Calculated properties

When Si<sub>4</sub>Ge<sub>3</sub>C (P-43m) is calculated with AM05, the DOS within ~0.4 eV of E<sub>F</sub> is 0.095 states/eV per atom.